formula & space group & system & functional & remark & result \\
\hline
gas-phase ion-pair formation e⁻ + Sn(tBu)(NMe2)3 → Sn(NMe2)3⁻ + tBu⁺ + e⁻ & - & - & B2GP-PLYP-D3(BJ)//ωB97X-D3(BJ) & not checked against measurements & 0 K thermochemical limit for the reaction 6.74 eV \\
PdP3 & Im-3 & r2SCAN structure & DFT-PBEsol & - & ballistic conductance per unit area across the (001) plane 0.315 ×10¹⁵ S/m²; ballistic conductance per unit area across the (110) plane 0.317 ×10¹⁵ S/m²; ballistic conductance per unit area across the (111) plane 0.318 ×10¹⁵ S/m² \\
the aqueous equilibrium [Zn(H2PO4)(H2O)5]⁺ ⇌ [Zn(HPO4)(H2O)5] + H⁺ & - & ligand, in any protonation state: phosphate & PBE0-D3(BJ)/SMD//B3LYP-D4 with no outer waters and a literature proton hydration energy & the same calculation in ωB97M-V/SMD missed its lab check; the method's mean absolute error on like measurements is 4.1 log units & −log₁₀ K$_{a}$ (T = 25 °C) 5.6 \\
amorphous indium gallium zinc oxide (In:Ga:Zn = 1:4:1 in atomic ratio) with interstitial hydrogen & - & charge state 0, H bonded to two Zn atoms (1.74 and 1.76 Å), closest O 2.28 Å away from H & DFT-r2SCAN & a learned potential made the glass & H Bader charge -0.18 e \\